Calculations on AlGaCdSTeSe₂ in P1, #1 with TM (remark: doubtful) yield a harmonic average of the effective mass of holes over crystal directions of 0.763 mₑ.